First-principles data

| crystal | theory | remark | result |
|---|---|---|---|
| RuTe$_2$(100) [Pa$\bar{3}$] deposited on BeO(11$\bar{2}$0) [P6$_3$mc] | r2SCAN+rVV10 | - | work of separation 0.387 J/m²; shortest distance across 2.90 Å; interface dipole -0.0561 eV |
| HoHg(110) [Pm$\bar{3}$m] deposited on TaN(100) [Fm$\bar{3}$m] | r2SCAN+rVV10 | - | work of separation 2.34 J/m²; shortest distance across 2.36 Å; contact potential 0.808 eV |
| Cmcm ZrSi2(021) on R3m CsGeI3(11-20) | r2SCAN+rVV10 | this method failed a lab check: work of separation | work of separation 0.321 J/m² |
| P4/nmm Ta2Se(001) on Fm-3m Ag(100) | r2SCAN+rVV10 | - | work of separation 0.926 J/m²; shortest distance across 2.69 Å; contact potential -0.536 eV |
| PdGa(100) [P2$_1$3] deposited on TbZn(110) [Pm$\bar{3}$m], lattice match 3 | r2SCAN+rVV10 | - | work of separation 2.54 J/m²; shortest distance across 2.51 Å; contact potential 0.829 eV |
| P4/mmm MnPd(110) on R-3m As(0001) | r2SCAN+rVV10 | - | work of separation 1.44 J/m²; shortest distance across 2.45 Å; contact potential -0.180 eV |
| Pm-3m VIr3(110) on F-43m InSb(110) | r2SCAN+rVV10 | this method failed a lab check: work of separation | work of separation 3.06 J/m² |
| I41md NbP(101) on P63/mmc Pt2B(0001) | r2SCAN+rVV10 | - | work of separation 3.62 J/m²; shortest distance across 2.31 Å; contact potential -0.949 eV |
| La(0001) [P6$_3$/mmc] deposited on CsPbF$_3$(100) [Pm$\bar{3}$m], lattice match 2 | r2SCAN+rVV10 | this method failed a lab check: work of separation | work of separation 1.31 J/m² |
| W$_5$Si$_3$(110) [I4/mcm] deposited on Bi$_2$Al$_4$O$_9$(100) [Pbam], lattice match 2 | r2SCAN+rVV10 | this method failed a lab check: work of separation | work of separation 2.07 J/m² |
| MoO$_3$(100) [Pnma] deposited on BP(110) [F$\bar{4}$3m] | r2SCAN+rVV10 | - | work of separation 1.01 J/m²; shortest distance across 1.38 Å; interface dipole 1.06 eV |
| SrZn$_2$P$_2$(0001) [P$\bar{3}$m1] deposited on Ta$_3$N$_5$(023) [Cmcm] | r2SCAN+rVV10 | - | work of separation 0.683 J/m²; shortest distance across 1.72 Å; interface dipole -0.565 eV |
| GeTe(11$\bar{2}$0) [R3m] deposited on CuGaS$_2$(110) [I$\bar{4}$2d], lattice match 2 | r2SCAN+rVV10 | - | work of separation 0.406 J/m²; shortest distance across 2.50 Å; interface dipole -0.498 eV |
| Na(110) [Im$\bar{3}$m] deposited on ScAs(100) [Fm$\bar{3}$m] | r2SCAN+rVV10 | - | work of separation 0.774 J/m²; shortest distance across 2.86 Å; contact potential -1.41 eV |
| ZrPtGe(101) [Pnma] deposited on Mg(10$\bar{1}$0) [P6$_3$/mmc] | r2SCAN+rVV10 | - | work of separation 2.44 J/m²; shortest distance across 2.48 Å; contact potential 0.904 eV |
| Nb(110) [Im$\bar{3}$m] deposited on NdAlO$_3$(11$\bar{2}$0) [R$\bar{3}$c], lattice match 3 | r2SCAN+rVV10 | this method failed a lab check: work of separation | work of separation 1.96 J/m² |
| R-3m TlSbTe2(01-12) on R-3m RbSmS2(10-14) | r2SCAN+rVV10 | - | work of separation 0.372 J/m²; shortest distance across 2.92 Å; interface dipole 0.793 eV |
| Nb$_3$Ge(100) [Pm$\bar{3}$n] deposited on InPO$_4$(011) [Cmcm] | r2SCAN+rVV10 | this method failed a lab check: work of separation | work of separation 2.39 J/m² |
| ScPtSb(100) [F$\bar{4}$3m] deposited on AlSb(100) [F$\bar{4}$3m], lattice match 2 | r2SCAN+rVV10 | - | work of separation 2.04 J/m²; shortest distance across 2.54 Å; interface dipole -0.568 eV |
| Cr(100) [Im$\bar{3}$m] deposited on LaRh(010) [Cmcm], lattice match 2 | r2SCAN+rVV10 | - | work of separation 2.42 J/m²; shortest distance across 2.65 Å; contact potential 0.900 eV |
| Ti$_3$AlC(110) [Pm$\bar{3}$m] deposited on BAs(110) [F$\bar{4}$3m] | r2SCAN+rVV10 | this method failed a lab check: work of separation | work of separation 3.46 J/m² |
| Pm-3m Ti3InN(100) on Fm-3m TiN(100) | r2SCAN+rVV10 | - | work of separation 4.31 J/m²; shortest distance across 2.05 Å; contact potential 0.900 eV |
| WN(0001) [P$\bar{6}$m2] deposited on Cu$_3$Al(001) [Pmmn] | r2SCAN+rVV10 | - | work of separation 4.80 J/m²; shortest distance across 2.41 Å; contact potential 0.681 eV |
| P63mc GaN(10-10) on Immm Na2PtO2(011) | r2SCAN+rVV10 | - | work of separation 1.68 J/m²; shortest distance across 2.10 Å; interface dipole 3.86 eV |
| Cu$_2$MgSiSe$_4$(110) [Pmn2$_1$] deposited on ZnO(10$\bar{1}$0) [P6$_3$mc] | r2SCAN+rVV10 | - | work of separation 0.733 J/m²; shortest distance across 1.86 Å; interface dipole 0.0414 eV |
| HfW$_2$(110) [Fd$\bar{3}$m] deposited on NiSi$_2$(110) [Fm$\bar{3}$m] | r2SCAN+rVV10 | - | work of separation 4.36 J/m²; shortest distance across 2.48 Å; contact potential -0.549 eV |
| Ti$_2$AlN(0001) [P6$_3$/mmc] deposited on In$_2$Si$_2$O$_7$(010) [C2/m] | r2SCAN+rVV10 | this method failed a lab check: work of separation | work of separation 3.06 J/m² |
| C(0001) [P6$_3$/mmc] deposited on HfS$_3$(001) [P2$_1$/m] | r2SCAN+rVV10 | this method failed a lab check: work of separation | work of separation 0.318 J/m² |
| Yb(110) [Fm$\bar{3}$m] deposited on GdScO$_3$(100) [Pnma] | r2SCAN+rVV10 | this method failed a lab check: work of separation | work of separation 1.47 J/m² |
| Ba(110)–Al-terminated γ-LiAlO2-structured LiAlO$_2$(101) interface | r2SCAN+rVV10 | this method failed a lab check: a work of adhesion's change between two substrates | work of separation 1.78 J/m²; work of adhesion (at most twice the metal's surface energy) 0.798 J/m²; contact angle 0 degrees |
| Sn(100) [I4$_1$/amd] deposited on SrNiF$_6$(11$\bar{2}$0) [R$\bar{3}$m] | r2SCAN+rVV10 | this method failed a lab check: work of separation | work of separation 1.80 J/m² |
| Ta(110) [Im$\bar{3}$m] deposited on AgAuF$_4$(100) [I4/mcm] | r2SCAN+rVV10 | this method failed a lab check: work of separation | work of separation 5.25 J/m² |